- monoclinic Ca3Zn2Sn4 (space group No. 12): r²SCAN states at the Fermi level per eV per atom of its element (Ca 3d) 0.15, states at the Fermi level per eV per atom of its element (Zn 3d) 0.005, states at the Fermi level per eV per atom of its element (Sn 5s) 0.024, states at the Fermi level per eV per atom of its element (Sn 5p) 0.20
- orthorhombic Sc2Rh5Ir (space group No. 55): r²SCAN states at the Fermi level per eV per atom of its element (Sc 3d) 0.42, states at the Fermi level per eV per atom of its element (Rh 4d) 0.81, states at the Fermi level per eV per atom of its element (Ir 5d) 0.97
- orthorhombic Sr3Pd3Zn8 (space group No. 71): r²SCAN states at the Fermi level per eV per atom of its element (Sr 4d) 0.54, states at the Fermi level per eV per atom of its element (Pd 4d) 0.15, states at the Fermi level per eV per atom of its element (Zn 3d) 0.006
- La6MgCo2 (space group C2/m): r²SCAN states at the Fermi level per eV per atom of its element (La 5d) 0.74, states at the Fermi level per eV per atom of its element (La 4f) 0.085, states at the Fermi level per eV per atom of its element (Co 3d) 0.49
- orthorhombic Ba2NiRh2 (space group No. 71): r²SCAN states at the Fermi level per eV per atom of its element (Ba 5d) 0.22, states at the Fermi level per eV per atom of its element (Ni 3d) 0.67, states at the Fermi level per eV per atom of its element (Rh 4d) 0.66
- monoclinic La3NiRh (space group No. 12): r²SCAN states at the Fermi level per eV per atom of its element (La 5d) 0.94, states at the Fermi level per eV per atom of its element (La 4f) 0.094, states at the Fermi level per eV per atom of its element (Ni 3d) 0.29, states at the Fermi level per eV per atom of its element (Rh 4d) 0.13
- monoclinic Ag3AuZn (space group No. 12): r²SCAN states at the Fermi level per eV per atom of its element (Ag 4d) 0.039, states at the Fermi level per eV per atom of its element (Au 5d) 0.063, states at the Fermi level per eV per atom of its element (Zn 3d) 0.005
- tetragonal Ta4GeB (space group No. 124): r²SCAN states at the Fermi level per eV per atom of its element (Ta 5d) 0.46, states at the Fermi level per eV per atom of its element (Ge 4s) 0.004, states at the Fermi level per eV per atom of its element (Ge 4p) 0.055, states at the Fermi level per eV per atom of its element (B 2p) 0.063
- orthorhombic Er2Ru3Si5 (space group No. 72): r²SCAN states at the Fermi level per eV per atom of its element (Er 5d) 0.13, states at the Fermi level per eV per atom of its element (Ru 4d) 0.20, states at the Fermi level per eV per atom of its element (Si 3p) 0.085
- orthorhombic NiRuPt2 (space group No. 47): r²SCAN states at the Fermi level per eV per atom of its element (Ni 3d) 1.33, states at the Fermi level per eV per atom of its element (Ru 4d) 1.37, states at the Fermi level per eV per atom of its element (Pt 5d) 0.73
- tetragonal NbZnAl2 (space group No. 119): r²SCAN states at the Fermi level per eV per atom of its element (Nb 4d) 0.95, states at the Fermi level per eV per atom of its element (Zn 3d) 0.019, states at the Fermi level per eV per atom of its element (Al 3p) 0.16
- monoclinic Au2InSnBi (space group No. 12): r2SCAN+rVV10 states at the Fermi level per eV per atom of its element (Au 5d) 0.099, states at the Fermi level per eV per atom of its element (In 5s) 0.13, states at the Fermi level per eV per atom of its element (In 5p) 0.31, states at the Fermi level per eV per atom of its element (Sn 5s) 0.13, states at the Fermi level per eV per atom of its element (Sn 5p) 0.36, states at the Fermi level per eV per atom of its element (Bi 6s) 0.048
- tetragonal MgZr2Ge2 (space group No. 127): r²SCAN states at the Fermi level per eV per atom of its element (Zr 4d) 0.74, states at the Fermi level per eV per atom of its element (Ge 4s) 0.004, states at the Fermi level per eV per atom of its element (Ge 4p) 0.14
- trigonal Zr3Fe8Al (space group No. 156): r²SCAN states at the Fermi level per eV per atom of its element (Zr 4d) 0.37, states at the Fermi level per eV per atom of its element (Fe 3d) 0.40, states at the Fermi level per eV per atom of its element (Al 3p) 0.27
- hexagonal Er5Ge3C (space group No. 193): r²SCAN states at the Fermi level per eV per atom of its element (Er 5d) 0.66, states at the Fermi level per eV per atom of its element (Ge 4s) 0.008, states at the Fermi level per eV per atom of its element (Ge 4p) 0.64, states at the Fermi level per eV per atom of its element (C 2p) 0.74
- La2Y2Ag (space group I4/mmm): r²SCAN states at the Fermi level per eV per atom of its element (La 5d) 0.84, states at the Fermi level per eV per atom of its element (La 4f) 0.10, states at the Fermi level per eV per atom of its element (Y 4d) 0.94, states at the Fermi level per eV per atom of its element (Ag 4d) 0.073
- monoclinic LaPt2Ge2 (space group No. 11): r²SCAN states at the Fermi level per eV per atom of its element (La 5d) 0.66, states at the Fermi level per eV per atom of its element (La 4f) 0.094, states at the Fermi level per eV per atom of its element (Pt 5d) 0.33, states at the Fermi level per eV per atom of its element (Ge 4s) 0.065, states at the Fermi level per eV per atom of its element (Ge 4p) 0.36
- orthorhombic Ba2ZnSnTe5 (space group No. 36): r2SCAN+rVV10 states at the Fermi level per eV per atom of its element (Ba 5d) 0.038, states at the Fermi level per eV per atom of its element (Zn 3d) 0.004, states at the Fermi level per eV per atom of its element (Sn 5s) 0.21, states at the Fermi level per eV per atom of its element (Sn 5p) 0.11, states at the Fermi level per eV per atom of its element (Te 5s) 0.007, states at the Fermi level per eV per atom of its element (Te 5p) 0.25
- tetragonal Cu8Ga (space group No. 139): r²SCAN states at the Fermi level per eV per atom of its element (Cu 3d) 0.11, states at the Fermi level per eV per atom of its element (Ga 4s) 0.10, states at the Fermi level per eV per atom of its element (Ga 4p) 0.51
- Ti4C3P (space group R-3m): r²SCAN states at the Fermi level per eV per atom of its element (Ti 3d) 0.34, states at the Fermi level per eV per atom of its element (C 2p) 0.060, states at the Fermi level per eV per atom of its element (P 3p) 0.16
- orthorhombic La4Pt2In (space group No. 55): r²SCAN states at the Fermi level per eV per atom of its element (La 5d) 0.74, states at the Fermi level per eV per atom of its element (La 4f) 0.080, states at the Fermi level per eV per atom of its element (Pt 5d) 0.14, states at the Fermi level per eV per atom of its element (In 5s) 0.035, states at the Fermi level per eV per atom of its element (In 5p) 0.40
- orthorhombic LiUTiS4 (space group No. 74): r²SCAN states at the Fermi level per eV per atom of its element (U 6d) 0.14, states at the Fermi level per eV per atom of its element (U 5f) 0.86, states at the Fermi level per eV per atom of its element (Ti 3d) 1.95, states at the Fermi level per eV per atom of its element (S 3p) 0.056
- monoclinic HfZrFeSi2 (space group No. 12): r²SCAN states at the Fermi level per eV per atom of its element (Hf 5d) 0.58, states at the Fermi level per eV per atom of its element (Zr 4d) 0.52, states at the Fermi level per eV per atom of its element (Fe 3d) 0.84, states at the Fermi level per eV per atom of its element (Si 3p) 0.10
- Ca2Pt3Au4 (space group Fmmm): r²SCAN states at the Fermi level per eV per atom of its element (Ca 3d) 0.15, states at the Fermi level per eV per atom of its element (Pt 5d) 0.33, states at the Fermi level per eV per atom of its element (Au 5d) 0.061
- HfNb5 (space group Cmmm): r²SCAN states at the Fermi level per eV per atom of its element (Hf 5d) 1.15, states at the Fermi level per eV per atom of its element (Nb 4d) 1.15
- La5Ru2Ga (space group I4/mcm): r²SCAN states at the Fermi level per eV per atom of its element (La 5d) 1.05, states at the Fermi level per eV per atom of its element (La 4f) 0.12, states at the Fermi level per eV per atom of its element (Ru 4d) 0.36, states at the Fermi level per eV per atom of its element (Ga 4s) 0.023, states at the Fermi level per eV per atom of its element (Ga 4p) 0.72
- rhombohedral Y4Ag3In (space group No. 166): r²SCAN states at the Fermi level per eV per atom of its element (Y 4d) 0.94, states at the Fermi level per eV per atom of its element (Ag 4d) 0.068, states at the Fermi level per eV per atom of its element (In 5s) 0.021, states at the Fermi level per eV per atom of its element (In 5p) 0.53
- monoclinic TiNb2 (space group No. 12): r²SCAN states at the Fermi level per eV per atom of its element (Ti 3d) 1.23, states at the Fermi level per eV per atom of its element (Nb 4d) 0.99
- hexagonal Sc5Ga3Al (space group No. 193): r²SCAN states at the Fermi level per eV per atom of its element (Sc 3d) 0.82, states at the Fermi level per eV per atom of its element (Ga 4s) 0.014, states at the Fermi level per eV per atom of its element (Ga 4p) 0.22, states at the Fermi level per eV per atom of its element (Al 3p) 0.16
- orthorhombic EuRhIn2 (space group No. 63): r²SCAN states at the Fermi level per eV per atom of its element (Eu 5d) 0.37, states at the Fermi level per eV per atom of its element (Eu 4f) 0.93, states at the Fermi level per eV per atom of its element (Rh 4d) 0.51, states at the Fermi level per eV per atom of its element (In 5s) 0.051, states at the Fermi level per eV per atom of its element (In 5p) 0.40
- Hf6CuAl2 (space group P-62m): r²SCAN states at the Fermi level per eV per atom of its element (Hf 5d) 0.86, states at the Fermi level per eV per atom of its element (Cu 3d) 0.11, states at the Fermi level per eV per atom of its element (Al 3p) 0.22
- tetragonal FeRh6Zn (space group No. 123): r²SCAN states at the Fermi level per eV per atom of its element (Fe 3d) 0.47, states at the Fermi level per eV per atom of its element (Rh 4d) 1.02, states at the Fermi level per eV per atom of its element (Zn 3d) 0.024